First-principles data

| compound | symmetry | case | method | result |
|---|---|---|---|---|
| MnP-type NiSi | - | (100) surface, slab thickness = 5.2 Å | PBE | surface energy 2.07 J/m2 |
| Al₂AsGaP₂ | Imm2 | neutral Ga antisite on the Al site (GaAl), supercell size: 30 atoms | PBEsol | mean outward shift of the defect site's first shell of neighbours -0.004 Å; largest shift of a host atom 0.007 Å |
| CdCl₆Sn | - | neutral Cl antisite on the Sn site (ClSn) in a sheet, supercell size: 32 atoms | PBE | height between the outermost atoms 3.344 Å; mean outward shift of the defect site's first shell of neighbours 0.033 Å; largest shift of a host atom 0.260 Å |
| Ge₂SeSnTe₂ | P1 | - | SevenNet-l3i5 (machine-learned potential) | transverse speed of sound in a polycrystal 1.440 km/s; elastic Debye temperature 156.7 K |